r2SCAN run on WPd2Cu (P4/mmm) finished: states at the Fermi level per eV per atom of its element (W 5d) = 0.85, states at the Fermi level per eV per atom of its element (Pd 4d) = 0.27, states at the Fermi level per eV per atom of its element (Cu 3d) = 0.13